DFT results

A surface Hf atom (bonded to 5 O and F, and to O of the adsorbate; 3.3 Å below the adsorbate-free surface's top heavy atom) beside intact adsorbed acetylacetone (enol) on am-HfO2 with a surface F concentration of 6.7 at./nm² (adsorbate coverage of 0.84 per nm²) was studied in r2SCAN ΔSCF on r2SCAN+rVV10 geometries (remark: its lab check passed, but had no case like this; one small patch, and a learned potential made the glass; the surface is metastable, as it has a lower form; less sure for a transition metal in a compound), where its Hf 4f7/2 chemical shift referenced to the substrate's own Hf 4f7/2 line equals 0.69 eV, its Hf 4f7/2 initial-state shift vs. the substrate line equals 0.61 eV and its core-hole screening contribution to the Hf 4f7/2 BE shift relative to the substrate signal equals 0.08 eV.